First-principles data

Formula	Space group	System	Method	Remark	Isotropic component of the ⁹¹Zr hyperfine tensor [MHz]
monoclinic ZrO₂	P2₁/c	Cr incorporated on the Zr sublattice (Cr_{Zr}), charge -2, spin 2, about C1 symmetry, nucleus: Zr with 7 O at 2.05 to 2.32 Å, 3.52 Å from the atom with the most spin	PBEsol on HSE06 geometries	hardly checked against measurements for such a metal; the isotropic part is numerically unsure by about 3 MHz; the isotropic part lacks core polarization	-0.99